Calculated properties

ferroelectric orthorhombic HfO₂, complex formed by Sr replacing Hf and Sr replacing Hf, charge 0, spin 1, about C1 symmetry, nucleus: Sr with 8 O at 2.32 to 3.02 Å, part of the defect, 2.32 Å from the atom with the most spin
functional: DFT-HSE06
remark: the electron may be partly the host's own; the isotropic part lacks core polarization
⁸⁷Sr A-tensor principal component with the smallest absolute value: -6.80 MHz
intermediate-magnitude principal value of the ⁸⁷Sr hyperfine tensor: -9.28 MHz
⁸⁷Sr hyperfine principal component Azz (largest in magnitude): -18.3 MHz

scission by aqueous HF₂⁻ of the Sn–N bond in a Sn(OH)₃-NHSn(OH)₃ cluster modeling the oxidized surface of tin nitride, with 3 extra explicit water molecules and 1 M etchant, route where the new group first attaches to the metal
functional: PBE0-D3(BJ)/SMD//B3LYP-D4
remark: this method missed its lab check; the metal has fewer neighbors than in many solids, so may react far more easily than its film; the metal may hold too few waters; ωB97M-V's barriers on metals are below measured ones; forms with a further bridge, which can be much lower, were left out
effective activation Gibbs energy at 25 °C (maximum rise above the lowest preceding minimum, reactants included): 70.7 kJ/mol
log10 of the Eyring rate constant per bond (s⁻¹) at 25 °C and 1 M etchant: 0.4